Compound  Case  Method  Remark  Energy of the crystal that it was cut from relative to the bulk monoclinic (P21/c) phase [meV per cation]
free-standing HfO2 slab (parent phase: cubic Fm-3m, orientation: (100), cation layers: 6)  bare, held to its symmetry  HSE06 on r2SCAN+rVV10 geometries  not checked against measurements  237.2
a free-standing (101) film of 8 cation layers cut from polar orthorhombic (Pca21) Hf0.5Zr0.5O2  polar axis c, Hf and Zr in alternate planes, with 2 H2O taken up on each face per 37 Å² cell  one-shot HSE06 on r2SCAN+rVV10 orbitals and geometries  not checked against measurements  66.1
freestanding (001)-oriented ZrO2 thin film 5 cation layers thick, cut from the ferroelectric orthorhombic Pca2_1 phase  polar axis c, bare, faces named by its polarization as cut  LDA on r2SCAN+rVV10 geometries  not checked against measurements  40.1